HSE06 gives Sr2Pa2O7 [Fd-3m] a theoretical VBM–CBM gap of 2.94 eV.
DD-RSH-CAM with spin-orbit coupling predicts that Rb₂HfO₂F₂ [I4/mmm] has a theoretical VBM–CBM gap of 6.95 eV.
r2SCAN gives LiMgPtAl [F4̄3m] a theoretical VBM–CBM gap of 0.00 eV.
HSE06 gives NdYZn2As2O2 [R3m] (remark: 4f levels left out) a theoretical VBM–CBM gap of 1.62 eV.
r2SCAN gives Li₄HfTiO₆ [C2/c] a theoretical VBM–CBM gap of 3.85 eV.
DD-r2SCANH with spin-orbit coupling gives KMgAs [P4/nmm] a theoretical VBM–CBM gap of 2.50 eV.
r2SCAN predicts that NaPt₃AgB [P6/mmm] has a theoretical VBM–CBM gap of 0.00 eV.
HSE06 predicts that Na3Al5Se8 [P422] has a theoretical VBM–CBM gap of 2.82 eV.
r2SCAN gives Mg₄SnGe₁₁Se₂₄ [P312] a theoretical VBM–CBM gap of 0.45 eV.
an optimally tuned hybrid with spin-orbit coupling gives LiAg₂CuSi₂S₆ [Pc] a theoretical VBM–CBM gap of 3.74 eV.
HSE06 predicts that Ag₂Te [P2₁2₁2₁] has a theoretical VBM–CBM gap of 0.00 eV. In the lab, Ag2Te (P21/c) shows a band gap of 0.06 eV.
HSE06 predicts that Al₄GeSb₂Te [I4̄2m] has a theoretical VBM–CBM gap of 1.58 eV.
r2SCAN gives Li6OTe2 [Fm-3m] a theoretical VBM–CBM gap of 1.73 eV.
r2SCAN predicts that Ca₂HfTiO₆ [P2₁/m] has a theoretical VBM–CBM gap of 3.38 eV.
HSE06 predicts that Sr₂AgReO₆ [P2₁/c] has a theoretical VBM–CBM gap of 2.43 eV.
HSE06 predicts that pyrochlore Y₂Hf₂O₇ has a theoretical VBM–CBM gap of 4.77 eV.
HSE06 predicts that HfZrO₂S₂ [P2₁] has a theoretical VBM–CBM gap of 3.63 eV.
HSE06 gives LaTa₃O₉ [Pmma] a theoretical VBM–CBM gap of 3.84 eV. In experiments on LaTa3O9 (perovskite), the band gap is 3.87 eV.
HSE06 gives Cr₃(BO₃)₂ [Pnnm] a theoretical VBM–CBM gap of 3.70 eV.
an optimally tuned hybrid with spin-orbit coupling predicts that La3SbTe3 [P213] has a theoretical VBM–CBM gap of 0.92 eV.
HSE06 predicts that MgBeP₄O₁₂ [C222₁] has a theoretical VBM–CBM gap of 7.66 eV.
r2SCAN predicts that InGaTa₄Te₄ [P2/m] has a theoretical VBM–CBM gap of 0.00 eV.
r2SCAN+U gives Li₂Ni₂₃O₂₄ [P2/m] a theoretical VBM–CBM gap of 3.39 eV.
HSE06+D3 gives Bi₂O(SeO₃)(SeO₄) [P1̄] a theoretical VBM–CBM gap of 4.44 eV.